{"compound": "Al₂SrTe₂Se₂", "space_group": "Cccm", "method": "r²SCAN+rVV10", "net magnetization [μB per atom]": 0.00}
{"compound": "Bi2Ru2O7", "space_group": "Fd-3m", "method": "DFT-r2SCAN", "net magnetization [μB per atom]": 0.00}